{"formula": "NaCuF5", "sg": "C2/c", "xc": "HSE06", "calculated minimum direct band gap [eV]": 2.50}
{"formula": "Li2CaTa2O7", "sg": "Cmcm", "xc": "r²SCAN", "calculated minimum direct band gap [eV]": 3.13, "calculated E_g^SOC [eV]": 3.12}
{"formula": "Na2CdPdCl6", "sg": "P1", "xc": "HSE06", "calculated minimum direct band gap [eV]": 2.81, "calculated E_g^SOC [eV]": 2.65}
{"formula": "Na2PbF4", "sg": "Fd-3m", "xc": "HSE06", "calculated minimum direct band gap [eV]": 5.48, "calculated E_g^SOC [eV]": 5.06, "calculated direct band gap with SOC [eV]": 5.10}